crystal	symmetry	system	functional	result
In<sub>2</sub>SSe<sub>2</sub>	Imm2	-	DFT (r2SCAN)	effective mass of electrons 0.17 m_0
SnPb<sub>2</sub>S<sub>3</sub>	Immm	(010)-plane biaxial strain: +1.5%, cell clamped out of plane	hybrid DFT (HSE06)	mean nearest-neighbour (NN) spacing 2.961 Å; shortest Pb–neighbor distance in the first coordination shell 2.962 Å; d<sub>max</sub> from Pb to its first coordination shell 3.045 Å
ZnGePAs	R3m	-	PET-OMat-S (machine-learned potential)	V/N 22 Å³ per atom
GaNaSe<sub>2</sub>	R-3m	-	DFT (PBEsol)	harmonic mean of the directional hole effective masses 0.466 m_0; G<sub>Hill</sub> 27.16 GPa; isotropic Young's modulus in the Voigt–Reuss–Hill (VRH) scheme 68.44 GPa; C<sub>11</sub> 95.78 GPa; C<sub>12</sub> 39.18 GPa
AlAgS<sub>2</sub>	P3m1	biaxial ε<sub>∥</sub> = -1%, (10-10) plane	hybrid DFT (HSE06)	lowest optical phonon frequency at Γ (imaginary shown as negative) 36.19 cm-1
InPdZr	Cmcm	-	DFT (PBEsol)	theoretical band gap 0.0 eV
SrGeSb2O8	C2/m	-	MACE-MPA-0 (machine-learned potential)	G<sub>Hill</sub> 31.40 GPa; isotropic Young's modulus in the Voigt–Reuss–Hill (VRH) scheme 77.75 GPa; Hill-averaged Poisson ratio 0.238; v<sub>L</sub> (polycrystal) 4.329 km s⁻¹; polycrystalline shear wave velocity 2.538 km s⁻¹; Debye temperature from elastic constants 338.9 K
Cd<sub>2</sub>RuZr<sub>3</sub>	P4/mmm	-	r2SCAN-L	V/N 20 Å³ per atom
Cs2Al2As2S	C2/m	at 2 GPa	B3LYP	theoretical band gap 2.8 eV
RbLiCaTe2	I-4m2	-	hybrid DFT (HSE06)	theoretical band gap 3.1 eV
PtSn<sub>2</sub>S<sub>3</sub>Se<sub>3</sub>	P3m1	uniaxial [0001] strain of -1.2%	r2SCAN+rVV10	V/N 23 Å³ per atom
AgLuSe<sub>2</sub>	P2/m	-	TASK	effective mass of electrons 0.27 m_0
Ag<sub>3</sub>Ca<sub>2</sub>	P-3m1	-	PET-MAD-S 1.6 (machine-learned potential)	heat of formation -0.1 eV/atom
W2Ru3Al3	P-6m2	-	DFT-LDA	V/N 14 Å³ per atom
RaNa<sub>4</sub>P<sub>2</sub>	R-3m	-	DFT (PBEsol)	incompressibility 30 GPa
AlNiGe	F-43m	uniaxial [110] strain of +1.6%	hybrid DFT (HSE06)	DOS within ~0.2 eV of E<sub>F</sub> 0.271 states/eV per atom; mean carrier speed at the Fermi energy 11.08 10⁵ m/s; total energy per atom referenced to zero strain 1.265 meV atom⁻¹; uniaxial stress σ (positive in tension) 2.359 GPa